Computed values

When (cyclopentadienyl)trimethoxohafnium adsorbed on a full inhibitor layer of acetic acid (bound by AcOH + OH* → C2H3O2* + H2O; 3.4 per nm²), less one molecule per cell, on amorphous SiO2 with 4.1 OH per nm² (1.45 nm² cell) is calculated with transition-state theory on r2SCAN+rVV10 (remark: not checked against measurements; one patch of a glass that a learned potential made; the slab has a lower form; with estimated vibrations), the Arrhenius activation energy of molecular desorption (250 °C) is 1.11 eV, the log10 of the prefactor of molecular desorption in s⁻¹ (250 °C) is 21.8, the log10 of the rate constant of molecular desorption in s⁻¹ (150 °C) is 8.6, the log10 of the rate constant of molecular desorption in s⁻¹ (250 °C) is 11.1 and the log10 of the rate constant of molecular desorption in s⁻¹ (350 °C) is 12.8.